Computed values

first transition state in the aqueous cleavage of the Al-N bond of AlCl2(H2O)-NHAl(OH)2(H2O) (a cluster model of AlN) by H2O2 (keeping its O-O bond), 3 further explicit waters, etchant at 1 mol/L, a path on which the metal first binds the new group; at this point: Al-O forms and H transfer by ωB97M-V/SMD//B3LYP-D4 → WBI of the Al–N bond to the leaving group 0.49, IAO charge on the central Al atom 1.19 e, leaving N atom charge (IAO) -1.03 e, WBI(Al–O, forming) 0.30